AlMoTi2 (space group P4/mmm) was studied in r2SCAN, where its formation enthalpy equals -0.36 eV per atom.
Within PBEsol+DMFT at 600 K with U = 2.1 eV, J = 0.7 eV and a fixed double counting, Pd2RaP4 (space group I4/mmm) (u: 2.1, j: 0.7, double counting: fixed, bands: pbesol, kelvin: 600) is found to have a share of the density of states projected onto magnetic ions at the poorer gap edge in dynamical mean-field theory (0 if there is no gap or a wide band sets it) of 0.00 %.
BaSb2Se4 (space group P21/c) was studied in r2SCAN, where its calculated electronic band gap equals 1.40 eV.
Pd5LaSb (space group R-3) was studied in r2SCAN+rVV10, where its cell volume per atom equals 18.4 A^3/atom.
Within r2SCAN, a (101) slab of SnTi4 (space group Imma) is found to have an electron work function of 4.06 eV.
Within r2SCAN, GaFe15Ge4 (space group P4/mmm) is found to have a total magnetic moment per atom of 1.91 μB per atom.
Within HSE06, ZrCu4Se4 (space group I-42m) is found to have a calculated electronic band gap of 2.52 eV.
Ni4Ti3As4 (space group Immm) was studied in r2SCAN, where its shear elastic modulus equals 64 GPa and its E-modulus equals 170 GPa.
Within r2SCAN, MgAu7Al2 (space group I4/mmm) is found to have a D_calc of 13.50 g/cm3, a formation energy with respect to competing phases of 6 meV per atom, an E_coh of 3.62 eV per atom and a DOS at the Fermi level of 0.28 per eV per atom.
Within HSE06, CuCdGaS3 (space group I-42d) is found to have a calculated direct gap E_g^dir of 1.90 eV.
Within r2SCAN+DMFT at 600 K with U = 6.7 eV and a fixed double counting, paramagnetic, Nb2Co (space group I4/mcm) (u: 6.7, double counting: fixed, bands: r2scan, kelvin: 600) is found to have an energy gap from paramagnetic DMFT of 0.0 eV, a correlation-induced mass enhancement calculated with DMFT of 1.24, a linear specific-heat coefficient γ (DMFT, per f.u.) of 6.8 mJ/(mol K²), a largest screened local moment along one axis from paramagnetic DMFT of 0.10 Bohr magnetons and a largest single-axis instantaneous local moment from dynamical mean-field theory of 1.77 Bohr magnetons.
zinc-blende mercury(II) sulfide was studied in r2SCAN, where its D_calc equals 7.42 g/cm3, its E_coh equals 1.92 eV per atom and its DOS at the Fermi level equals 0.004 per eV per atom. Experiment gives HgS (F-43m) a density of 7.7 g/cm³ (zincblende, 300 K) and a cohesive energy of 95 kcal/mol (four-coordinate structure).
Within the RPA on a reaction (on r2SCAN's orbitals), Mn2Rh (space group Cmcm) is found to have a reaction energy for release of solid Mn (RPA) of 0.26 eV per Mn atom.
Within r2SCAN, Al16Pd7Ti6 (space group Fm-3m) is found to have a D_calc of 5.42 g/cm3, a formation energy with respect to competing phases of 16 meV per atom, an E_coh of 4.62 eV per atom and a DOS at the Fermi level of 0.27 per eV per atom.
Within r2SCAN+rVV10, the (210) surface of CaAgSb (space group Pnma) is found to have an ionisation energy of 4.25 eV.
Within r2SCAN, a (11-24) slab of Pd2ScB (space group P6222) is found to have an electron work function of 4.08 eV.
Within r2SCAN, Cu2SiS3 (space group P21/c) is found to have a compression modulus of 56 GPa.
Within r2SCAN+U, V3Ca5O12 (space group P212121) is found to have a cell volume per atom of 14.1 A^3/atom.
Within G₀W₀@r2SCAN, with r2SCAN's spin-orbit correction, Tl2GeS3 (space group P-1) (light: 520, lifetime: 1, gap: G0W0, bands: semilocal) is found to have a calculated band gap E_g in the photovoltaic cell of 2.64 eV. Measurements on Tl2GeS3 (P-1) find a band gap of 2.3 eV.
Within diffusion Monte Carlo on cohesion (with LDA's fixed nodes), Mg3Se2S (space group Cc) is found to have a DMC cohesive energy of 3.70 eV per atom.
V4CuO11 (space group Cm) was studied in a test of r2SCAN+U's magnetic order (no splitting calculated) (remark: not an altermagnet), where its mean altermagnetic spin-splitting energy calculated with the HSE06 hybrid functional equals 0.000 eV.
Within r2SCAN, Ti4CuBi2 (space group I4/mcm) is found to have a cell volume per atom of 19.9 A^3/atom.
Within r2SCAN, Ta3YO9 (space group P21/m) is found to have a cell volume per atom of 12.4 A^3/atom.
CaIn2Cl4 (space group Pbam) was studied in r2SCAN, where its formation enthalpy equals -1.73 eV per atom.
zircon-type hafnium(IV) silicate was studied in r2SCAN+U, where its total magnetic moment per atom equals 0.00 μB per atom.
lithium nickel phosphate (space group Cmcm) was studied in r2SCAN+U, where its total magnetic moment per atom equals 0.00 μB per atom.
Within r2SCAN, Ga2FeHf6 (space group P-62m) is found to have a shear elastic modulus of 58 GPa and an E-modulus of 150 GPa.
Within r2SCAN+U, lithium gadolinium double molybdate (space group P2/c) is found to have a cell volume per atom of 12.3 A^3/atom.
Within r2SCAN, NiCoSi (space group Pnma) is found to have a cell volume per atom of 10.6 A^3/atom.
Within r2SCAN, SnAu2Na3 (space group Fmm2) is found to have a compression modulus of 36 GPa.
Within r2SCAN, the (100) surface of Sr4Nb5O15 (space group C2/m) is found to have an electron work function of 2.90 eV.
CaBaP4O12 (space group P21/c) was studied in HSE06, where its calculated direct gap E_g^dir equals 7.71 eV.